DFT results

compound; system; method; remark; d_1,2 (cation layers numbered from the surface, mean of both surfaces) [Å]; d_2,3 (cation layers numbered from the surface, mean of both surfaces) [Å]; d_3,4 (cation layers numbered from the surface, mean of both surfaces) [Å]; d_4,5 (cation layers numbered from the surface, mean of both surfaces) [Å]
unsupported 8-cation-layer (110) slab cleaved from ferroelectric o-HfO2 (Pca21); polar axis c, with 2 H2O taken up on each face per 36 Å² cell; r2SCAN+rVV10; not checked against measurements; 1.575; 2.035; 1.585; 2.039